| crystal | symmetry | theory | remark | energy of mixing from SrTe and PbTe in the P63/mmc structure [meV/atom] |
|---|---|---|---|---|
| SrPbTe2 | P-31m | vdW-DF3-opt1 | doubtful: it includes the strain energy of another functional's geometry | -0.251 |